a-In-Zn-O (cation ratio In:Zn = 1:2), O atom (neighbours Zn at 1.93 Å (which has 4 O), Zn at 1.96 Å (4 O), In at 2.22 Å (6 O), In at 2.32 Å (5 O)), defect-free, quenched sample 1, 1 eV broadening, energy scale calibrated to ZnO's measured peak | LAK with a full core hole on r2SCAN geometries (remark: such values missed their lab check; a learned potential made the glass) | O K-edge absorption threshold (taken at a cross-section of 0.25 Mb) 531.74 eV | centroid energy of the O K-edge absorption spectrum between 528 and 548 eV 538.45 eV | position of the 1st of 4 absorption peaks at the O K edge 533.4 eV | O K-edge NEXAFS peak energy (2nd peak out of 4) 536.5 eV | O K-edge photoabsorption peak location (no. 3 of 4) 539.5 eV | O K-edge NEXAFS peak position (4th of 4) 546.7 eV
the aqueous cleavage of the Si-H bond of SiH2(GeH3)-H (a cluster model of SiGe) by HF2⁻ with NH4⁺, 3 further explicit waters, etchant at 1 mol/L, its parts already together, associative path | ωB97M-V/C-PCM//B3LYP-D4 (remark: this method missed its lab check) | ΔG_RC relative to isolated reactants (T = 25 °C) 38.0 kJ/mol | Gibbs activation energy ΔG‡ of TS1 measured from the separate reactants (2 H transfers with formation of the Si-F bond, 25 °C) 79.0 kJ/mol | relative Gibbs energy of the intermediate adduct (25 °C, separated reactants taken as zero) 63.0 kJ/mol | ΔG_TS2 (Si-H breaking + H transfer, T = 25 °C, relative to the free reactants) 79.9 kJ/mol | ΔG(separated reactants → product complex) at 25 °C -53.0 kJ/mol